DFT results

1. ZnIn₂Te₄(100)/SiSe₂(010) heterojunction: r²SCAN+rVV10 with HSE06 band edges barrier height for holes going from the film to the substrate 0.35 eV, barrier height for electrons going from the substrate to the film -0.86 eV